DFT results

We ran DFT-LDA on VIrAl2 (Fm-3m) and found that its elastic-constant Debye temperature TD is 455.7 K.
We ran PET-OMat-S (machine-learned potential) on Co1 Ni4 V4 (I4/mmm) and found that its elastic-constant Debye temperature TD is 407.3 K.
We ran DFT (PBEsol) on In1 S2 Te1 (R-3m) and found that its elastic-constant Debye temperature TD is 172.9 K.
We ran DFT (PBEsol) on La3 N1 O1 S2 (C2/m) and found that its elastic-constant Debye temperature TD is 301.9 K.
When Cd2 S3 Se1 Zn2 (Cm) is calculated with r2SCAN meta-GGA, the elastic-constant Debye temperature TD is 257.6 K.
When H6 Ni1 Sr1 (R-3m) is calculated with DFT (PBEsol), the elastic-constant Debye temperature TD is 429.7 K.
When Ir1 O4 Ta1 (C2/m) is calculated with DFT (PBEsol), the elastic-constant Debye temperature TD is 350.6 K.
When C1 Ga1 Lu1 (P2_1/m) is calculated with r2SCAN meta-GGA, the elastic-constant Debye temperature TD is 402.6 K.
When Ba1 Ca3 Ge2 (Pmc2_1) is calculated with DFT (PBEsol), the elastic-constant Debye temperature TD is 239.9 K.
When Ca6 Co1 Mn2 Ni1 O12 (R32) is calculated with PET-OMat-S+D3(BJ) (machine-learned potential) (remark: not the ground state), the elastic-constant Debye temperature TD is 607.3 K.
When Nb6 W1 (C2/m) is calculated with PET-OMAD-S (machine-learned potential), the elastic-constant Debye temperature TD is 230.4 K.
We ran DFT (PBEsol) on Ca1 La2 Zn1 (P4mm) and found that its elastic-constant Debye temperature TD is 207.7 K.
When As4 Rh4 Se1 Te3 (R3) is calculated with HSE06 hybrid DFT, the elastic-constant Debye temperature TD is 402.5 K.
When As2 Br1 Cl1 Sr4 (P2/m) is calculated with PET-OMAD-S (machine-learned potential), the elastic-constant Debye temperature TD is 220.1 K.
We ran DFT (PBEsol) on As2 Be1 Cs4 (R-3m) and found that its elastic-constant Debye temperature TD is 122.6 K.
When Cu2 Pd3 (I4/mmm) is calculated with DFT (PBEsol), the elastic-constant Debye temperature TD is 320.5 K.
We ran DFT (PBEsol) on Al1 Cu1 Ti1 (P-6m2) and found that its elastic-constant Debye temperature TD is 519.0 K.
We ran DFT (PBEsol) on Co2 Mg1 P2 (Fmmm) and found that its elastic-constant Debye temperature TD is 536.6 K.
When CaPtGe (Imm2) is calculated with DFT (PBEsol), the elastic-constant Debye temperature TD is 273.7 K.
We ran HSE06 hybrid DFT on B2 C2 Li1 Na1 (Pmm2) and found that its elastic-constant Debye temperature TD is 1065 K.
When Ba2InSe4 (P21/m) is calculated with PET-OMAD-S (machine-learned potential), the elastic-constant Debye temperature TD is 175.2 K.
We ran r2SCAN meta-GGA on Al2 Rh1 Ru1 (P4/mmm) and found that its elastic-constant Debye temperature TD is 550.3 K.
When B1 Ca1 Ga1 O6 Sn1 (R3) is calculated with DFT (PBEsol), the elastic-constant Debye temperature TD is 460.9 K.
We ran DFT (PBEsol) on C2 Si1 Zr4 (Cmcm) and found that its elastic-constant Debye temperature TD is 527.9 K.